Calculated properties

β-Si3N4, silicon–vacancy complex (Si_N–Vac_N), charge +1, spin 1/2, on the N site with 3 Si at a mean 1.73 Å and the N site with 3 Si at a mean 1.74 Å, about C1 symmetry, nucleus: Si with 1 N at 1.94 Å and 3 Si at 2.17 to 2.22 Å, part of the defect, 3.6 Å from the atom with the most spin by HSE06 (remark: the isotropic part lacks core polarization) => principal ²⁹Si hyperfine value (smallest in size) 9.46 MHz, principal ²⁹Si hyperfine value (middle in size) 10.8 MHz, principal ²⁹Si hyperfine value (largest in size) 13.1 MHz
4H-SiC (P63mc), N on C's site next to a vacancy of Si, 4H polytype, charge 0, spin 3/2, on the hexagonal site of C and the quasi-cubic site of Si, about Cs symmetry, nucleus: Si with 4 C at 1.84 to 1.89 Å, 1.84 Å from the atom with the most spin, mean of 3 alike by HSE06 (remark: a state with opposed spins is lower; not HSE06's ground state; the isotropic part lacks core polarization) => principal ²⁹Si hyperfine value (smallest in size) 10.7 MHz, principal ²⁹Si hyperfine value (middle in size) 10.9 MHz, principal ²⁹Si hyperfine value (largest in size) 11.2 MHz
diamond cubic Si (Fd-3m), B on Si's site next to interstitial Cr, charge +1, spin 2, about Cs symmetry, nucleus: Si with 4 Si at 2.35 to 2.46 Å and 1 Cr at 2.47 Å, 2.47 Å from the atom with the most spin, mean of 2 alike by HSE06 (remark: the isotropic part lacks core polarization) => principal ²⁹Si hyperfine value (smallest in size) 5.64 MHz, principal ²⁹Si hyperfine value (middle in size) 10.4 MHz, principal ²⁹Si hyperfine value (largest in size) 11.1 MHz
alpha-quartz SiO2 (P3221), interstitial N, charge 0, spin 1/2, about C1 symmetry, nucleus: Si with 3 O at 1.60 to 1.61 Å and 1 N at 1.74 Å, 2.41 Å from the atom with the most spin by HSE06 (remark: the isotropic part lacks core polarization) => principal ²⁹Si hyperfine value (smallest in size) 15.2 MHz, principal ²⁹Si hyperfine value (middle in size) 17.0 MHz, principal ²⁹Si hyperfine value (largest in size) 18.9 MHz
orthorhombic Si2N2O (Cmc21), nitrogen–vacancy complex (N_O–Vac_O), charge 0, spin 1/2, about Cs symmetry, nucleus: Si with 3 N at 1.75 to 1.77 Å, 3.02 Å from the atom with the most spin, mean of 2 alike by HSE06 (remark: the isotropic part lacks core polarization) => principal ²⁹Si hyperfine value (smallest in size) 1.42 MHz, principal ²⁹Si hyperfine value (middle in size) 2.76 MHz, principal ²⁹Si hyperfine value (largest in size) 3.09 MHz
zinc-blende Si0.5Ge0.5, boron–vacancy complex (B_Ge–Vac_Si), an ordered alloy, charge 0, spin 1/2, about Cs symmetry, nucleus: Si with 4 Ge at 2.40 to 2.41 Å, 2.4 Å from the atom with the most spin, mean of 2 alike by HSE06 (remark: the isotropic part lacks core polarization) => principal ²⁹Si hyperfine value (smallest in size) -2.65 MHz, principal ²⁹Si hyperfine value (middle in size) -4.89 MHz, principal ²⁹Si hyperfine value (largest in size) -16.5 MHz